amorphous Si₃N₄ with surface densities of 4.3 NH₂ and 4.3 NH per nm², reaction N-H* + IiPr → N* and (IiPr·H)* (IiPr = 1,3-diisopropylimidazol-2-ylidene), supercell area 2.33 nm², p_gas = 10 Pa by transition-state theory on optB88-vdW//r²SCAN+rVV10 (remark: r2SCAN+rVV10 missed its lab check on sticking probabilities; its edge-sharing tetrahedra may be unusually reactive; one patch of a glass that a learned potential made; the product can fall back, so it assumes a further step that takes 1 s; the slab has a lower form) → log10 of the net rate per site in s⁻¹, ignoring competing reactions (150 °C) -4.2, log10 of the net rate per site in s⁻¹, ignoring competing reactions (250 °C) -5.4, log10 of the net rate per site in s⁻¹, ignoring competing reactions (350 °C) -6.8, log10 of the net rate per site in s⁻¹, ignoring competing reactions (450 °C) -7.8
amorphous SiO2 with 4.1 OH per nm², reaction O-H* + Ru(tmm)(CO)3 → O-Ru(CO)3(tmm·H)* (Ru(tmm)(CO)3 = tricarbonyl(trimethylenemethane)ruthenium) at a full inhibitor layer of 1,3-dimethylimidazol-2-ylidene (bound by IMe + H* → C5H9N2*; 0.7 per nm²), 1.45 nm² cell, gas at 10 Pa by transition-state theory on optB88-vdW//r²SCAN+rVV10 (remark: not checked against measurements; one patch of a glass that a learned potential made; the product can fall back, so it assumes a further step that takes 1 s; the slab has a lower form; with estimated vibrations) → log10 of the net rate per site in s⁻¹, ignoring competing reactions (150 °C) -7.1, log10 of the net rate per site in s⁻¹, ignoring competing reactions (250 °C) -8.5, log10 of the net rate per site in s⁻¹, ignoring competing reactions (350 °C) -9.4
bare molybdenum(110), reaction GaMe3 → GaMe2* + Me* (GaMe3 = trimethylgallium), supercell area 1.12 nm², p_gas = 10 Pa by transition-state theory on optB88-vdW//r²SCAN+rVV10 (remark: r2SCAN+rVV10 missed its lab check on sticking probabilities; a lower, reacted state exists; an upper limit; no saddle was found) → log10 of the net rate per site in s⁻¹, ignoring competing reactions (150 °C) 4.4, log10 of the net rate per site in s⁻¹, ignoring competing reactions (250 °C) 4.3, log10 of the net rate per site in s⁻¹, ignoring competing reactions (350 °C) 4.3, log10 of the net rate per site in s⁻¹, ignoring competing reactions (450 °C) 3.1
pristine TiN(100), reaction Hf(NEtMe)4 → C12H31HfN4* + H* (by C-H scission, with the H going to the surface's N; Hf(NEtMe)4 = tetrakis(ethylmethylamido)hafnium), supercell area 1.16 nm², p_gas = 10 Pa by transition-state theory on rev-vdW-DF2//r²SCAN+rVV10 (remark: this method missed its lab check on sticking probabilities; crowded by its periodic images; the product can fall back, so it assumes a further step that takes 1 s; with estimated vibrations) → log10 of the net rate per site in s⁻¹, ignoring competing reactions (150 °C) -13.2, log10 of the net rate per site in s⁻¹, ignoring competing reactions (250 °C) -10.9, log10 of the net rate per site in s⁻¹, ignoring competing reactions (350 °C) -11.9, log10 of the net rate per site in s⁻¹, ignoring competing reactions (450 °C) -13.2
amorphous HfO₂ with 6.7 OH/nm², reaction [C5H7O2]* + Hf(MeCp)2Me(OMe) → Me* + [C5H7O2]Hf(MeCp)2(OMe)* (Hf(MeCp)2Me(OMe) = methoxo(methyl)bis(methylcyclopentadienyl)hafnium) at a full inhibitor layer of acetylacetone (enol) (bound by Hacac + OH* → C5H7O2* + H2O; 3.3 per nm²), less one molecule per cell,, supercell area 1.19 nm², p_gas = 10 Pa by transition-state theory on ωB97M-V//r²SCAN+rVV10 (remark: not checked against measurements; a product has no bond to the surface, and might desorb; one patch of a glass that a learned potential made; the product can fall back, so it assumes a further step that takes 1 s; with estimated vibrations) → log10 of the net rate per site in s⁻¹, ignoring competing reactions (150 °C) -23.2, log10 of the net rate per site in s⁻¹, ignoring competing reactions (250 °C) -20.1, log10 of the net rate per site in s⁻¹, ignoring competing reactions (350 °C) -19.5
bare Ru(0001), reaction [C5H9O2]* + HfCl4 → Cl* + [C5H9O2]HfCl3* at a full inhibitor layer of pivalic acid (bound by tBuCOOH → C5H9O2* + ½ H2; 3.8 per nm²), less one molecule per cell,, 1.57 nm² cell, gas at 10 Pa by transition-state theory on optB88-vdW//r²SCAN+rVV10 (remark: not checked against measurements; an upper limit; other bonds change too; with estimated vibrations) → log10 of the net rate per site in s⁻¹, ignoring competing reactions (150 °C) 4.2, log10 of the net rate per site in s⁻¹, ignoring competing reactions (250 °C) 4.1, log10 of the net rate per site in s⁻¹, ignoring competing reactions (350 °C) 4.0
bare tungsten(110), reaction Hf(OiPr)4 → Hf(OiPr)3* + OiPr* (Hf(OiPr)4 = tetraisopropoxohafnium) at a full inhibitor layer of acetylacetone (enol) (bound by Hacac → C5H7O2* + ½ H2; 2.7 per nm²), supercell area 1.48 nm², p_gas = 10 Pa by transition-state theory on optB88-vdW//r²SCAN+rVV10 (remark: not checked against measurements; an unconfirmed saddle; the product can fall back, so it assumes a further step that takes 1 s; with estimated vibrations) → log10 of the net rate per site in s⁻¹, ignoring competing reactions (150 °C) -28.1, log10 of the net rate per site in s⁻¹, ignoring competing reactions (250 °C) -26.2, log10 of the net rate per site in s⁻¹, ignoring competing reactions (350 °C) -25.0
Si(100) (2×1) reconstructed surface with every dimer atom capped by one H, reaction PCl3 → PCl2* + Cl* (opening one of the surface's Si-Si bonds), supercell area 1.18 nm², p_gas = 10 Pa by transition-state theory on r²SCAN+rVV10 (remark: this method missed its lab check on sticking probabilities; with estimated vibrations) → log10 of the net rate per site in s⁻¹, ignoring competing reactions (150 °C) -14.8, log10 of the net rate per site in s⁻¹, ignoring competing reactions (250 °C) -12.0, log10 of the net rate per site in s⁻¹, ignoring competing reactions (350 °C) -10.1, log10 of the net rate per site in s⁻¹, ignoring competing reactions (450 °C) -8.7
bare copper(111), reaction [C4H8S]H* + RuO4 → [C4H8S]ORuO2(OH)* at a full inhibitor layer of butanethiol (bound by BuSH → C4H9S* + ½ H2; 6.1 per nm²), supercell area 1.48 nm², p_gas = 10 Pa by transition-state theory on rev-vdW-DF2//r²SCAN+rVV10 (remark: not checked against measurements; an unconfirmed saddle; the adsorbed precursor is ionized, so this holds only at about one per cell; with estimated vibrations) → log10 of the net rate per site in s⁻¹, ignoring competing reactions (150 °C) -5.1, log10 of the net rate per site in s⁻¹, ignoring competing reactions (250 °C) -4.1, log10 of the net rate per site in s⁻¹, ignoring competing reactions (350 °C) -5.0
amorphous Al₂O₃ with 7.2 OH/nm², reaction [CHO2]* + MoCl5 → Cl* + [CHO2]MoCl4* at a full inhibitor layer of HCOOH (bound by HCOOH + OH* → CHO2* + H2O; 4.5 per nm²), less one molecule per cell,, supercell area 1.11 nm², p_gas = 10 Pa by transition-state theory on HSE06-D3(BJ)//r²SCAN+rVV10 (remark: not checked against measurements; one patch of a glass that a learned potential made; other bonds change too; the product can fall back, so it assumes a further step that takes 1 s; the slab has a lower form; with estimated vibrations) → log10 of the net rate per site in s⁻¹, ignoring competing reactions (250 °C) -13.8, log10 of the net rate per site in s⁻¹, ignoring competing reactions (400 °C) -12.2, log10 of the net rate per site in s⁻¹, ignoring competing reactions (550 °C) -12.5